Within r2SCAN+rVV10, monoclinic I1 O6 Sb4 in No. 12 (remark: elastically unstable) is found to have an elastic stiffness constant C46 of 2.9 GPa.
monoclinic Au1 Ga1 Ni1 in No. 12 was studied in r2SCAN, where its bare plasma frequency ω_pl equals 4.60 eV, its rms Fermi velocity ⟨v_F²⟩^(1/2) equals 5.88 ×10⁵ m/s, its product of electrical resistivity ρ and carrier mean free path λ equals 15.2 ×10⁻¹⁶ Ω m², its ω_p,min equals 4.33 eV, its highest plasma frequency ω_p in any direction equals 4.75 eV and its ρλ product along the best axis equals 13.3 ×10⁻¹⁶ Ω m².
Within r2SCAN+U, FeSnF4 in P21/c is found to have a first-neighbor distance r(Fe–F) of 1.98 Å and a first-neighbor distance r(Sn–F) of 2.35 Å.
monoclinic N2 Si1 Sr1 in No. 15 was studied in r2SCAN shifted to the HSE06 gap, where its direct optical absorption onset E_onset at 1 μm⁻¹ equals 4.23 eV, its calculated optical absorption onset relative to E_g equals 0.60 eV, its direct optical absorption onset E_onset at 10 μm⁻¹ equals 4.88 eV, its direct optical absorption coefficient α at λ = 589 nm equals 0.00 per μm and its ideal solar conversion efficiency of a 0.5 micron thick PV cell without phonon-assisted absorption equals 0.1 %.
Within r2SCAN+U, tetragonal Ba5 Mn4 O21 Sm8 in No. 87 is found to have a manganese electric field gradient (V_zz) of 3.94 ×10²¹ V/m², an EFG asymmetry parameter η at the Mn site of 0.14, a Mn NQCC (absolute value) of 31.5 MHz and a highest nuclear quadrupole resonance frequency of manganese of 9.40 MHz.
Within r2SCAN, cubic Nb2 Ta1 W1 in No. 225 is found to have a N(E_F) of 1.01 per eV per atom.
hexagonal In2 La1 Pd4 Y1 in No. 187 was studied in r2SCAN, where its dip position in the reflection spectrum equals 540 nm and its reflectance at the dip equals 31 %.
orthorhombic B4 Nb2 Ta1 in No. 71 was studied in r2SCAN, where its bulk modulus B_0 equals 291 GPa.
rhombohedral Ag3 Ce1 I8 in No. 166 was studied in r2SCAN+rVV10, where its bare plasma frequency ω_pl equals 0.88 eV, its rms Fermi velocity ⟨v_F²⟩^(1/2) equals 1.23 ×10⁵ m/s, its product of electrical resistivity ρ and carrier mean free path λ equals 90.4 ×10⁻¹⁶ Ω m², its ω_p,min equals 0.78 eV, its highest plasma frequency ω_p in any direction equals 0.92 eV and its ρλ product along the best axis equals 80.2 ×10⁻¹⁶ Ω m².
Within r2SCAN+U, tetragonal Fe1 In1 Np1 O6 in No. 102 is found to have an energy separation between the spin-up and spin-down valence band maxima of 0.33 eV and an opposite-spin CBM relative to the overall CBM of 0.21 eV.
tetragonal Ga1 Rh5 Zn4 in No. 123 was studied in r2SCAN, where its interband ε_2 at 0.5 eV equals 32, its interband ε_2 at 0.75 eV equals 16, its interband ε_2 at 1 eV equals 13, its interband ε_2 at 1.25 eV equals 11, its interband ε_2 at 1.5 eV equals 11 and its interband ε_2 at 2 eV equals 13.
TaPd2Se3 in P21/m was studied in r2SCAN+rVV10, where its occupation n_4d per Pd atom equals 9.1, its occupied Pd 4d band centre relative to E_F equals -3.04 eV, its occupation n_5d per Ta atom equals 3.8, its occupied Ta 5d band centre relative to E_F equals -3.32 eV, its occupation n_4p per Se atom equals 4.3 and its occupied Se 4p band centre relative to E_F equals -3.58 eV.